When the reaction La-O + H2S → La-SH + H-O of one molecule with one La-O bond in glassy La<sub>2</sub>Si<sub>2</sub>O<sub>7</sub> (at one 2.64 Å bond picked for a low transition state and for a low product, with the attacked La bonded to 9 O, and the leaving O to 3 La at angles of 95° and 138° to the bond, in the product) is calculated with r2SCAN+rVV10 (remark: a learned potential made the glass; other bonds change too; the attacked bond doesn't fully break), the Bader charge of the attacked La is 2.22 e, the Bader charge of the leaving O is -1.32 e, the Bader charge of the molecule's S is -0.63 e and the Bader charge of the transferred H is 0.60 e.